## GeH4 adsorbed on bare Co(0001), coverage 1.19 per nm², reacted: split into GeH (on Co) and 3 × H (on Co), 3 Ge-H bonds opened
rev-vdW-DF2 results
shortest Ge(adsorbate)-Co(surface) bond length: 2.30 Å